Computed values

Formula; Symmetry; Case; Theory; Remark; Result
AlIn3N2P2; Amm2, no. 38; -; r2SCAN+rVV10+SOC; -; theoretical band gap 0.00 eV
AlGaZnSO3; P1, no. 1; -; PBEsol+D3(BJ); doubtful: it includes the strain energy of another functional's geometry; mixing energy relative to ZnGaAlS4 and ZnGaAlO4 in the I-4 structure 11.93 meV atom⁻¹
SnCsH; Ama2, no. 40; -; AM05; -; incompressibility 11 GPa
coesite (SiO2); C2/c, no. 15; +2.4% (100) biaxial strain; DFT (PBEsol); -; "strain-induced change in total energy 7.853 meV atom⁻¹; average in-plane stress (tensile positive) 4.464 GPa"
Cd4ZnSeTe4; Imm2, no. 44; -; r2SCAN0; -; theoretical minimum direct energy gap 2.367 eV
AlIn4PAs4; Imm2, no. 44; under 3 GPa pressure; DFT (r2SCAN); without LO-TO splitting; highest optical phonon frequency at Γ 367 1/cm
In3Te4; R-3m, no. 166; -1% (0001) biaxial strain; HISS; -; mean density of states in a window of roughly ±0.2 eV centred on E_F 0.191 states/eV per atom
Y2Ti2GeSi; P4mm; -; SOGGA11; -; theoretical band gap 0.00 eV